| Crystal | Space group | Theory | Remark | Result |
|---|---|---|---|---|
| AgAl5Te8 | F-43m | RPBE | doubtful | N(E) within ~0.4 eV of EF 0.084 states/eV per atom |
| Co3Cu4Al5 | Cmm2 | PBEsol | - | N(E) within ~0.4 eV of EF 0.550 states/eV per atom; spin polarisation near the Fermi level -25.90 %; maximum site-projected spin moment 1.244 μ_B |